## hexagonal Zr2NbTe3 (space group No. 189)
r2SCAN+rVV10 results
shear modulus: 63 GPa
Young's modulus: 159 GPa

## Ag16Cd7PdSi8Se24S8 (space group Cm)
r2SCANh results
net magnetic moment: 0.00 μB/atom

## monoclinic InSiO3 (space group No. 15)
HSE results
calculated least direct gap: 3.63 eV

## rhombohedral Ho2ScOs7B2 (space group No. 160), (01-15) face
r²SCAN results
surface energy: 2.47 J/m2

## orthorhombic Pd4Au2Hg2Sb (space group No. 65), (130) face
r²SCAN results
surface energy: 0.75 J/m2

## tetragonal Sc2WO6 (space group No. 136)
r²SCAN results
bulk modulus: 201 GPa

## orthorhombic BSe (space group No. 36), (011) face
r2SCAN+rVV10 results
surface energy: 0.44 J/m2

## orthorhombic Li7SrCo10Al12 (space group No. 38)
r²SCAN results
largest atomic moment: 0.75 μB
magnetisation: 0.00 T
size of the spin polarisation at Fermi level: 0.00 %